{"formula": "Sr4CaMg5", "sg": "P4/mmm", "xc": "r²SCAN", "shortest Ca–Mg bond length [Å]": 3.45, "shortest Sr–Mg bond length [Å]": 3.62}